At the rMS-RPBEl level, Vac_Ti⁰ (site 1 of 2) in TiTaC in #160 (24-atom host supercell) shows a density of states within about 0.4 eV of the Fermi level of 0.522 states/eV per atom.

According to HSE03, CoRh2Se4 in Fd-3m has a density of states within about 0.4 eV of the Fermi level of 0.551 states/eV per atom.

According to r2SCAN+SOC, TaNb₂WS₈ in #187 has a density of states within about 0.4 eV of the Fermi level of 0.503 states/eV per atom.

According to rev-vdW-DF2, La_Nb in Nb₄O₅ in #137 (1 of 16 replaced) has a density of states within about 0.4 eV of the Fermi level of 0.327 states/eV per atom.